We ran HSE06 on r²SCAN geometries on an O atom (bonded to 1 In, 1 Ga and 1 Zn; 3.41 Å from the defect) at an O vacancy holding one H (charge -1; as H on metal; the missing O was bonded to 1 Ga and 2 Zn; nearest metals Ga at 1.8 Å, Zn at 2.3 Å, Zn at 2.7 Å, In at 3.1 Å and Ga at 3.8 Å) in a-InGaZnO4 at a low density of 4.75 g/cm³ (remark: such values missed their lab check; a learned potential made the glass; metals trap two of the electrons, and in HSE06 such forms are almost never as stable as charge +1) and found that its ¹⁷O quadrupolar coupling constant C_Q is 4.82 MHz.
When the complex formed by a B-for-Si substitution and a Ge-for-Si substitution in alpha-quartz silica (charge +1, spin 1, about C1 symmetry, nucleus: O with 1 B at 1.41 Å and 1 Si at 1.66 Å, 2.2 Å from the atom with the most spin) is calculated with r²SCAN on HSE06 geometries (remark: HSE06, which gave the structure, may spread the hole too far), the e²qQ/h for ¹⁷O is 5.50 MHz and the spin density integrated over the atom's Voronoi cell is 0.325 electrons.